Computed values

Calculations on a neutral Pt-on-As antisite defect (Pt_As) (site 3 of 3) in La2MnPt3As4 (space group No. 115) (supercell size: 30 atoms) with DFT (r2SCAN) (remark: not the ground state) yield an avg. 1NN radial relaxation around the defect (+ outward, − inward) of 0.148 Å and a displacement d_max of the most displaced host atom of 0.289 Å.
Calculations on a neutral B-on-P antisite (site 5 of 5) in AlB5P5As (space group Pm) (24-atom cell) with DFT (r2SCAN) yield an avg. 1NN radial relaxation around the defect (+ outward, − inward) of -0.041 Å and a displacement d_max of the most displaced host atom of 0.235 Å.